{"compound": "aluminum nitride AlN", "system": "Pt atom occupying an Al lattice site, charge -1, spin 1, about Cs symmetry, nucleus: Pt with 4 N at 2.11 to 2.17 Å, part of the defect and with the most spin", "method": "DFT-HSE06", "remark": "transition-metal guests' couplings missed their lab check; much of the isotropic part may be the PAW potential's error; the orbital term is left out, and may be large", "platinum-195 hyperfine interaction principal value of least magnitude [MHz]": -542, "middle-magnitude principal ¹⁹⁵Pt HFCC [MHz]": -619, "¹⁹⁵Pt principal hyperfine coupling constant (largest in magnitude) [MHz]": -846, "core-polarization term of ¹⁹⁵Pt A_iso [MHz]": -980}